r2SCAN+rVV10 predicts that LaPuCl6 in P-6 has an abs(m<sub>spin</sub>) on Pu (SOC) of 4.60 Bohr magnetons and a total spin moment (SOC included) of 4.84 μB per formula unit. r2SCAN+rVV10 predicts that KCsS in Pnma, #62 has an electron effective mass along the c axis of 0.31 m₀, a m<sub>e</sub>*[100] of 0.32 m₀ and an electron mass parallel to the b-axis of 0.34 m₀.